DFT results

MnNi$_2$Si [P4/mmm] / LDA (remark: doubtful: it includes the strain energy of another functional's geometry) / energy relative to the Fm-3m order: 127.6 meV/atom
Ni$_2$AuSn [Pm-3m] / GGA-PBEsol (remark: doubtful: it includes the strain energy of another functional's geometry) / energy relative to the Fm-3m order: 63.65 meV/atom
ScPb$_2$SbO$_6$ [P4/mmm], ordering with P4/mmm symmetry, 33% of pairs unlike / PET-OMat-S (machine-learned potential) / energy relative to the Fm-3m order: 65.75 meV/atom
Sr$_2$TiSnO$_6$ [P4/mmm], ordering with P4/mmm symmetry, 33% of pairs unlike / MACE-MPA-0 (machine-learned potential) / energy relative to the Fm-3m order: 17.39 meV/atom
Cs$_2$LiYCl$_6$ [P4/mmm], ordering with P4/mmm symmetry, 67% of pairs unlike / GGA-PBEsol / energy relative to the Fm-3m order: 42.28 meV/atom
BaSrHf2O6 [P4/mmm], P4/mmm order with 33% unlike pairs / SCAN (remark: doubtful: it includes the strain energy of another functional's geometry) / energy relative to the Fm-3m order: -4.774 meV/atom
Cs$_2$NaYCl$_6$ [P4/mmm], ordering with P4/mmm symmetry, 33% of pairs unlike / rSCAN (remark: doubtful: it includes the strain energy of another functional's geometry) / energy relative to the Fm-3m order: 75.82 meV/atom
Sr$_2$ZrTiO$_6$ [P4/mmm], ordering with P4/mmm symmetry, 33% of pairs unlike / r²SCAN (remark: doubtful: it includes the strain energy of another functional's geometry) / energy relative to the Fm-3m order: 22.15 meV/atom
Ba$_2$ScSbO$_6$ [P4/mmm], ordering with P4/mmm symmetry, 33% of pairs unlike / GGA-PBE / energy relative to the Fm-3m order: 81.59 meV/atom
Ni2MnIn [P42/mmc] / GGA-PBEsol (remark: doubtful: it includes the strain energy of another functional's geometry) / energy relative to the Fm-3m order: 45.65 meV/atom
Cs$_2$LiLaCl$_6$ [P4/mmm], ordering with P4/mmm symmetry, 33% of pairs unlike / rSCAN (remark: doubtful: it includes the strain energy of another functional's geometry) / energy relative to the Fm-3m order: 78.42 meV/atom
Pb$_2$TiSnO$_6$ [P4/mmm], ordering with P4/mmm symmetry, 67% of pairs unlike / GGA-PBEsol / energy relative to the Fm-3m order: 7.730 meV/atom